Computed values

According to DFT-r2SCAN, RuLiF6 (space group R-3) (remark: without scattering by spins) has a BTE-calculated LTC along the a axis at 300 K using r2SCAN of 1.64 W/m-K, a κ_L along b at 300 K (r2SCAN, phonon BTE) of 1.64 W/m-K, a κ_L along c at 300 K (r2SCAN-BTE) of 1.86 W/m-K, a lattice contribution to the thermal conductivity at 300 K (directional average, single isotope per element, r2SCAN + BTE) of 1.72 W/m-K and a r2SCAN Boltzmann-transport lattice thermal conductivity κ_l along the best-conducting direction at 300 K of 1.86 W/m-K.
At the DFT-r2SCAN level, Rh2CaO4 (space group Pnma) shows a high-frequency dielectric constant ε_∞ of 7.86, a lowest optical phonon frequency ω_opt(Γ) of 97 1/cm and a maximum zone-center phonon frequency with LO-TO splitting of 668 1/cm.
According to r2SCAN+rVV10, LiAcBi (space group P4/nmm) has a modulus of elasticity in shear of 28 GPa and a Young's modulus of 69 GPa.
At the DFT-HSE06 level, ordered CdTe0.5Se0.5 (space group R3m) shows a computed band gap of 1.06 eV.